Calculated properties

At the HSE06 level, C on O's site next to interstitial H in monoclinic HfO2 [P21/c] (charge 0, spin 1/2, on the O site with 3 Hf at a mean 2.08 Å, about C1 symmetry, nucleus: Hf with 6 O at 2.03 to 2.27 Å and 1 C at 2.30 Å, 2.3 Å from the atom with the most spin) (remark: this charge is never the stable one; the isotropic part lacks core polarization) shows a ¹⁷⁷Hf A-tensor eigenvalue of smallest magnitude of 52.4 MHz, an intermediate-magnitude principal value of the ¹⁷⁷Hf hyperfine tensor of 52.6 MHz and a ¹⁷⁷Hf A-tensor eigenvalue of largest magnitude of 70.0 MHz.